1. tetragonal CuZn$_2$AlS$_4$ (I-4, No. 82): DFT-HSE06 calculated band gap 3.0 eV
2. monoclinic Mg$_5$Ag$_9$ (Cm, No. 8): DFT-r2SCAN shear modulus 30 GPa, Young's modulus 80 GPa
3. monoclinic Ag$_{16}$Cd$_7$Mn$_2$Sn$_7$Te$_{24}$S$_6$I$_2$ (Cm, No. 8): DFT-r2SCAN largest atomic moment 4.39 μB, magnetisation 0.00 T, lead of parallel spins over the best other order -1 meV per magnetic atom
4. monoclinic Ba$_2$LaSbO$_6$ (C2/m, No. 12): DFT-HSE06 calculated least direct gap 5.82 eV, calculated band gap with spin-orbit coupling 5.81 eV